DFT results

With RPBE on rescaled r2SCAN geometries, we obtain for cleavage through a sheet of W on Co sites in the (111) plane of CoSi2 (space group Fm-3m) (fluorite-type structure, 2.05 W per nm² or 1 per 4 primitive cells of the plane, neutral cell, cut between atomic planes 1.53 Å apart, with Si outermost on both sides) (remark: not checked against measurements) a change in relaxed work of separation per W atom (bulk-to-surface segregation energy, negative if embrittling) of -0.71 eV, a relative change in relaxed cleavage energy compared with the pristine crystal of -8.6 % and a relaxed cleavage energy (sum over both faces) of 2.40 J/m^2.